Formula	Symmetry	Theory	Theoretical least direct gap with spin-orbit coupling [eV]
K₂Hg₃Te₂	C2/m	r2SCAN+rVV10	0.18
CsLiThBr₆	P3̄1c	r2SCAN+rVV10	4.38
RbNpO₄	P2₁/c	r2SCAN	1.04
Ra₂CeS₄	Pbam	r2SCAN+rVV10	1.32